Simulation summary

At the r2SCAN level, tetragonal Ca4Al6O12(SO4) (I-4) shows an elastic stiffness C16 of -0.7 GPa.